DFT results

According to r²SCAN+rVV10, K3GdP2 (Ibam, orthorhombic) has a hull distance of 57 meV/atom, a cohesive energy of the solid of 3.14 eV atom⁻¹ and a crystal density of 2.71 g/cm^3.

At the r2SCAN meta-GGA level, Sr2NiAuIn4 (Amm2, orthorhombic) shows a formation energy per atom of -0.5 eV atom⁻¹.

According to r2SCAN meta-GGA, Au2Zn2Sb (I4/mmm) has a hyperbolic spectral bandwidth Δ(ħω) of 0.00 eV and a ⟨ε2^inter⟩ (800–2500 nm) of 39.

At the r2SCAN meta-GGA level, Nd5Si3C (P63/mcm, hexagonal) shows a wavelength of the reflectance dip of 410 nm and a dip reflectance of 36 %.

According to r2SCAN meta-GGA, Ba2HfIrO6 (R-3m) has a N(EF) of 0.34 per eV per atom.

According to r2SCAN meta-GGA, CaYZnAl (F-43m) has an unscreened Drude ħω_p of 3.95 eV, a ħω of the lowest plasmon of 12.31 eV, a solar absorptance at zero transmittance of 42 %, a fraction of daylight transmitted by a 10-nm-thick film of 22 % and a ⟨ε2^inter⟩ (800–2500 nm) of 30.

At the HSE06 hybrid DFT level, Rb2TmYTe4 (P2/m) (remark: 4f levels left out) shows a theoretical electronic band gap of 2.0 eV.

At the r2SCAN meta-GGA level, Rh5AgGa4 (P4/mmm) shows a worst-axis ρ0λ of 31.0 ×10⁻¹⁶ Ω m².

According to r²SCAN+rVV10, RbLiNbCl6 (P-31c, trigonal) has an electron effective mass m* of 17.00 mₑ.

According to r²SCAN+rVV10, Cs4SrCa3Br12 (Im-3m, cubic) has a formation energy per atom of -2.3 eV atom⁻¹.

At the r2SCAN meta-GGA level, La2Ni3 (Immm) shows a mean Bader effective charge QB of La of 1.14 e and a mean Bader effective charge QB of Ni of -0.76 e.

At the r2SCAN meta-GGA level, ZrPtAl (Pnma) shows a worst-axis ρ0λ of 27.9 ×10⁻¹⁶ Ω m².